{"formula": "CaO4Rb2Th", "sg": "P2/m, No. 10", "case": "+1.2% (010) biaxial strain", "xc": "HISS", "theoretical direct band gap [eV]": 5.372}
{"formula": "BrSbSe", "sg": "P2_1/m, No. 11", "xc": "HSE06+D3", "theoretical direct band gap [eV]": 1.605}
{"formula": "Ga4AlPAs4", "sg": "R3m", "case": "-2.25% biaxial strain in the (0001) plane", "xc": "HSEsol", "theoretical direct band gap [eV]": 1.673}
{"formula": "SrOs2O6", "sg": "P-31m", "xc": "HSE12", "theoretical direct band gap [eV]": 0.479}
{"formula": "Be2F6Mg", "sg": "P-31m, No. 162", "xc": "HSE06", "theoretical direct band gap [eV]": 10.99}
{"formula": "FMgO", "sg": "C2/m, No. 12", "xc": "HSE06", "theoretical direct band gap [eV]": 6.391}
{"formula": "Hf2PtS6", "sg": "P-3m1, No. 164", "case": "under uniaxial strain of -2% in the [11-20] direction", "xc": "HSE06+D3", "theoretical direct band gap [eV]": 2.285, "E(ε) − E(0) [meV atom⁻¹]": 4.378, "tension-positive uniaxial stress [GPa]": -3.234}
{"formula": "ordered BeSn0.5Si0.5As2", "sg": "I-4, No. 82", "xc": "GW (G₀W₀@r2SCAN)", "theoretical direct band gap [eV]": 1.623}
{"formula": "Al2CO", "sg": "R-3m, No. 166", "case": "(10-10) in-plane biaxial strain of +2.25%, no out-of-plane cell relaxation", "xc": "HSE06", "theoretical direct band gap [eV]": 1.461}
{"formula": "KYS2", "sg": "R-3m", "case": "+2% biaxial strain in the (11-20) plane", "xc": "GGA-PBEsol", "theoretical direct band gap [eV]": 2.805}
{"formula": "ordered BaS0.5Te0.5", "sg": "P4/mmm, No. 123", "xc": "LDA", "theoretical direct band gap [eV]": 1.417}
{"formula": "Cu2GeMgS2Te2", "sg": "Fmm2, No. 42", "case": "fixed Cu2CdGeS2Te2 cell", "xc": "GW (G₀W₀@HSE06)", "theoretical direct band gap [eV]": 1.119}
{"formula": "CdS", "sg": "P6_3mc, No. 186", "xc": "evGW@r2SCAN", "theoretical direct band gap [eV]": 2.326, "experimental value": "CdS (zincblende, F-43m): band gap = 2.4 eV (300 K, direct)"}
{"formula": "Ag3NbS3Se", "sg": "R3m, No. 160", "xc": "r2SCANh+SOC", "theoretical direct band gap [eV]": 2.756}
{"formula": "BiI2O2Y", "sg": "P4mm, No. 99", "xc": "DD-PBE0", "theoretical direct band gap [eV]": 3.347}
{"formula": "GeSiC2", "sg": "P-6m2", "case": "-0.5% uniaxial strain along [11-20]", "xc": "HSE06+D3(BJ)", "theoretical direct band gap [eV]": 2.352, "E(ε) − E(0) [meV atom⁻¹]": 0.519, "tension-positive uniaxial stress [GPa]": -2.372}
{"formula": "GeScTe3", "sg": "P-31m, No. 162", "case": "fixed ScSiTe3 cell", "xc": "DD-r2SCANH", "theoretical direct band gap [eV]": 1.492}
{"formula": "PtS", "sg": "P4_2/mmc, No. 131", "xc": "HSEsol", "theoretical direct band gap [eV]": 1.784, "experimental value": "optical gap = 0.8 eV (298 K)"}
{"formula": "In2O6Zn3", "sg": "R3m, No. 160", "case": "+1.5% (0001) biaxial strain", "xc": "r2SCAN0", "theoretical direct band gap [eV]": 3.284, "E(ε) − E(0) [meV atom⁻¹]": 5.539, "average in-plane stress (tensile positive) [GPa]": 4.605, "experimental value": "unstrained In2O6Zn3 (lamellar, wurtzite-type ZnO slabs interspersed with InO3 lamella, R-3m): band gap = 2.6 eV"}
{"formula": "AgAsCu2S4", "sg": "Pmn2_1, No. 31", "xc": "LDA", "remark": "doubtful: the gap is so narrow that the bands may be crossed or inverted", "theoretical direct band gap [eV]": 0.058}
{"formula": "ZrSn2S3Se3", "sg": "P3m1", "xc": "GGA-PBEsol", "theoretical direct band gap [eV]": 0.838}
{"formula": "ordered In0.2Al0.8As0.2Sb0.8", "sg": "R3m, No. 160", "xc": "HSE06", "theoretical direct band gap [eV]": 0.548}
{"formula": "fluorite-type O2Sn", "xc": "SCAN", "theoretical direct band gap [eV]": 2.208, "experimental value": "O2Sn (P42/mnm): band gap = 3.6 eV (bulk)"}
{"formula": "wurtzite OZn", "case": "shear strain of +6.75% between the [0001] and [1-100] directions", "xc": "HSEsol", "theoretical direct band gap [eV]": 2.311, "experimental value": "unstrained OZn (P63mc): band gap = 3.4 eV (298 K)"}
{"formula": "AcF2I", "sg": "P-3m1, No. 164", "case": "under uniaxial strain of -1.6% in the [1-100] direction", "xc": "TM", "theoretical direct band gap [eV]": 4.403}
{"formula": "Ga3BAs4", "sg": "R3m", "case": "on the lattice of Ga3BP4", "xc": "HSE06", "theoretical direct band gap [eV]": 0.969}
{"formula": "LiNbO3-type LiO3Ta", "case": "(10-10) in-plane biaxial strain of +1.6%, no out-of-plane cell relaxation", "xc": "GW (G₀W₀@PBEsol)", "theoretical direct band gap [eV]": 5.443, "experimental value": "unstrained LiO3Ta (R3c): smallest direct gap = 4.9 eV (298 K)"}
{"formula": "ordered Ge0.5Sn0.5S", "sg": "Amm2, No. 38", "xc": "HSE06", "theoretical direct band gap [eV]": 1.290}
{"formula": "ordered Sc0.375In0.375Ga0.25N", "sg": "P2/m, No. 10", "case": "-2.4% (010) biaxial strain", "xc": "DD-r2SCANH", "theoretical direct band gap [eV]": 2.860}
{"formula": "O4SrTe", "sg": "R-3m, No. 166", "xc": "r²SCAN", "theoretical direct band gap [eV]": 1.848}
{"formula": "MgCdO2", "sg": "R-3m", "case": "+1.6% biaxial strain in the (0001) plane", "xc": "GGA-PBEsol", "theoretical direct band gap [eV]": 1.765}
{"formula": "AsCaMg2P", "sg": "P3m1, No. 156", "xc": "M08-HX", "theoretical direct band gap [eV]": 4.847}